Simulation summary

Crystal & Symmetry & System & Functional & Result \\
\hline
HfTi3O8 (hafnium titanium oxide) & Cm & biaxially strained by -3.6% in the (001) plane & DFT-PBEsol & cell volume per atom 12.0 Å^3/atom \\
MnZnSb2O7 & C2 & -0.8% uniaxial deformation along [010] & DFT-PBE & longest Sb bond length in the first coordination shell 2.096 Å; average Poisson strain 0.239 % \\
CrN (chromium nitride) & I4/mmm & biaxially strained by +1.2% in the (001) plane & DFT-PBE & net spin moment 0.00 μ_B/atom \\
GeSc2SeTe3 & Imm2 & - & DFT-r2SCAN & cell volume per atom 28.0 Å^3/atom \\